Crystal & Symmetry & Case & Theory & Result \\
\hline
Cd1 S3 Zn2 & Cc & Li replacing Cd & DD-RSH-CAM & transition level (1-/1+) above E$_v$ 0.70 eV; transition level (1-/1+) below E$_c$ 2.76 eV \\
LiTlS & P4/nmm & Ni on Li's site & r2SCAN+rVV10 with HSE06 band edges & zero-phonon line energy E$_{ZPL}$ for capture of a hole by the defect with charge 0 1.13 eV; lattice relaxation energy for hole capture by the 0 charge state 0.91 eV; average phonon energy ⟨ħω⟩ for hole trapping at a defect of charge 0 18 meV; lower-bound estimate of the Huang–Rhys parameter S for hole trapping in charge state 0 51.1; classical barrier height E$_b$ for nonradiative h⁺ capture at q = 0 0.01 eV \\